{"formula": "zinc-blende ZnS", "sg": "F-43m", "case": "+0.5% uniaxial strain along [111]", "xc": "PBE+D3(BJ)", "energy difference ΔE with respect to the unstrained lattice [meV/atom]": 0.160, "σ_uniaxial (tensile > 0) [GPa]": 0.588}
{"formula": "α-quartz SiO2", "sg": "P3121", "case": "+1.5% biaxial strain in the (0001) plane", "xc": "Vashishta (force field)", "energy difference ΔE with respect to the unstrained lattice [meV/atom]": 1.304, "direction-averaged in-plane stress σip (positive for tension) [GPa]": 1.078}